Simulation summary

| Compound | Symmetry | System | Theory | Remark | Work function φ [eV] |
|---|---|---|---|---|---|
| SnAsTe3 | - | Pb at the As position in a sheet, 1 out of 7 | LDA | doubtful: the cells may differ in a second way, such as a distortion that only some of them made, so their differences needn't come from the stated change | 5.17 |
| In2Au2Sn | P-3m1, trigonal | (10-11)-oriented surface, 10.1-Å-thick slab | vdW-DF3-opt2 | - | 4.56 |
| LaRu2P2 | I4/mmm | (101) surface, 7.5 Å film | PBEsol | - | 4.71 |
| Au2SnSb | R-3m, rhombohedral | (11-20)-oriented surface, 6.1-Å-thick slab | LDA | - | 4.65 |
| TiMoSi | Pnma, orthorhombic | (001)-oriented surface, 4.0-Å-thick slab | HSE06 | - | 4.56 |
| V2WSi2 | - | (100) thin film, thickness: approx. 10 Å, indexing: ordered cell, substitution: Mo for outermost V | r2SCAN | - | 4.68 |
| LaCuCoP2 | I-4m2, tetragonal | (100)-oriented surface, 3.9-Å-thick slab | BLYP | - | 3.51 |
| TaPt | Pmma, orthorhombic | (001)-oriented surface, 14.9-Å-thick slab | MVS | - | 3.89 |
| ZrMoN | P4/nmm, tetragonal | (100)-oriented surface, 6.4-Å-thick slab | LDA | - | 3.61 |
| VIr8 | I4/mmm, tetragonal | (100)-oriented surface, 8.1-Å-thick slab | r2SCAN+SOC | - | 4.80 |
| CuAsSe | Pnma, orthorhombic | (100)-oriented surface, 11.6-Å-thick slab | r2SCAN | - | 4.41 |
| Ti2RuCoSi2 | Pmn21, orthorhombic | (100)-oriented surface, 7.6-Å-thick slab | r2SCAN+rVV10 | - | 4.51 |